| formula | symmetry | functional | remark | result |
|---|---|---|---|---|
| MnZn15Ge16P32 | #82 | r2SCAN | the magnetic order is undecided | largest atomic magnetic moment 3.98 μB; μ0M 0.05 T |
| Ce2MgNi2 | #127 | r2SCAN | the magnetic order is undecided | largest atomic magnetic moment 0.50 μB; μ0M 0.13 T; absolute spin polarisation at the Fermi level 34 %; lowest energy among non-FM spin configurations, referenced to FM 4 meV per magnetic atom |
| GdAgGe | #189 | r2SCAN | the magnetic order is undecided | largest atomic magnetic moment 7.10 μB; μ0M 0.00 T; absolute spin polarisation at the Fermi level 0.00 %; lowest energy among non-FM spin configurations, referenced to FM -11 meV per magnetic atom |
| Mn3Co2RhAs3 | #38 | r2SCAN | - | largest atomic magnetic moment 3.80 μB; μ0M 0.91 T; absolute spin polarisation at the Fermi level 22 %; lowest energy among non-FM spin configurations, referenced to FM 14 meV per magnetic atom |